{"compound": "Hf₃S₂Se₂Te₂", "space_group": "C2/m", "method": "rVV10", "formation energy [eV/atom]": -1.22}
{"compound": "CaCd₂PdPt", "space_group": "Cmcm", "method": "r²SCAN+rVV10", "formation energy [eV/atom]": -0.52}
{"compound": "Sc₃NiGa₃Ge₂", "space_group": "P-62m", "method": "LDA", "formation energy [eV/atom]": -0.77}
{"compound": "Na₂HgBr₂I₂", "space_group": "P1", "method": "HSE06", "formation energy [eV/atom]": -1.13}
{"compound": "Ba₂CdO₃", "space_group": "Immm", "method": "PBEsol", "formation energy [eV/atom]": -2.03}
{"compound": "CaBi₂O₆", "space_group": "P-31m", "method": "r²SCAN+rVV10", "remark": "doubtful: it includes the strain energy of another functional's geometry", "formation energy [eV/atom]": -1.55}
{"compound": "CdLa₂SiO₆", "space_group": "R-3", "method": "AM05", "formation energy [eV/atom]": -2.77}
{"compound": "NbSi", "space_group": "Cmcm", "method": "rev-vdW-DF2", "remark": "doubtful: it includes the strain energy of another functional's geometry", "formation energy [eV/atom]": -0.52}
{"compound": "MgTiRhGa", "space_group": "F-43m", "method": "optB88-vdW", "formation energy [eV/atom]": -0.50}
{"compound": "Ti4NbV3Si4", "space_group": "I-42m", "method": "r²SCAN", "formation energy [eV/atom]": -0.68}
{"compound": "TiPS", "space_group": "Immm", "method": "WC", "remark": "doubtful: it includes the strain energy of another functional's geometry", "formation energy [eV/atom]": -1.18}
{"compound": "Sn₅C₃", "space_group": "R3m", "method": "rev-vdW-DF2", "remark": "doubtful: it includes the strain energy of another functional's geometry", "formation energy [eV/atom]": 0.60}
{"compound": "TaMoNiAl", "space_group": "F-43m", "method": "SOGGA11", "formation energy [eV/atom]": -0.21}
{"compound": "ZnC₄H₄S₄", "space_group": "C2", "method": "PET-MAD-S 1.6 (machine-learned potential)", "formation energy [eV/atom]": -0.10}
{"compound": "Ba₄NaCuO₆", "space_group": "C2/m", "method": "PBEsol", "formation energy [eV/atom]": -2.12}
{"compound": "ZnPd₅As", "space_group": "P4/mmm", "method": "MACE-MPA-0 (machine-learned potential)", "formation energy [eV/atom]": -0.41}
{"compound": "Mo₃Ni₂", "space_group": "C2/m", "method": "PBEsol", "formation energy [eV/atom]": -0.03}
{"compound": "VTi₂S₃Se₃", "space_group": "P3m1", "method": "PBEsol", "remark": "doubtful: it includes the strain energy of another functional's geometry", "formation energy [eV/atom]": -1.14}
{"compound": "Ca₂Cd₂ZnTe₅", "space_group": "R3m", "method": "PBEsol", "formation energy [eV/atom]": -0.72}
{"compound": "CuRhPt₂Al₄", "space_group": "P4mm", "method": "HSE06", "formation energy [eV/atom]": -0.94}
{"compound": "SrCaLaTaO₆", "space_group": "Cm", "method": "PBEsol", "formation energy [eV/atom]": -3.15}
{"compound": "CdZn₃Se₄", "space_group": "Pmm2", "method": "LDA", "formation energy [eV/atom]": -0.62}
{"compound": "TiRh₄", "space_group": "I4/mmm", "method": "HSE06", "formation energy [eV/atom]": -0.35}
{"compound": "Mg₄SeTe₃", "space_group": "R3m", "method": "AM05", "remark": "doubtful: it includes the strain energy of another functional's geometry", "formation energy [eV/atom]": -0.89}